Calculated properties

Mn3FeBi4 (space group P-3m1) | PBEsol | phonon-limited resistivity at 300 K along the best direction: 21.23 μΩ cm | mean spin polarisation of a current that phonons alone scatter: 84 % | size of the mean spin polarisation of a current that phonons alone scatter: 84 % | largest spin polarisation along any direction of a current that phonons alone scatter: 90 %
Nb5Ni2B5 (space group Cmcm) | PBEsol | phonon-limited resistivity at 300 K along the best direction: 15.35 μΩ cm | ratio of the highest to the lowest resistivity by direction: 2.28 | phonon-limited resistivity at 77 K by Ziman's formula: 1.56 μΩ cm | rise of the phonon-limited resistivity with temperature at 300 K: 0.457 % per K | Drude lifetime of the electrons at 300 K: 20.4 fs | plasma energy in PBEsol: 3.19 eV
HfTaC2 (space group R-3m) | PBEsol | phonon-limited resistivity at 300 K along the best direction: 13.38 μΩ cm | ratio of the highest to the lowest resistivity by direction: 1.11 | phonon-limited resistivity at 77 K by Ziman's formula: 1.64 μΩ cm | rise of the phonon-limited resistivity with temperature at 300 K: 0.452 % per K | Drude lifetime of the electrons at 300 K: 8.6 fs | plasma energy in PBEsol: 6.29 eV
CoScB2 (space group Cmcm) | PBEsol | phonon-limited resistivity at 300 K along the best direction: 12.80 μΩ cm | ratio of the highest to the lowest resistivity by direction: 1.63 | phonon-limited resistivity at 77 K by Ziman's formula: 1.00 μΩ cm | rise of the phonon-limited resistivity with temperature at 300 K: 0.467 % per K | Drude lifetime of the electrons at 300 K: 15.6 fs | plasma energy in PBEsol: 4.28 eV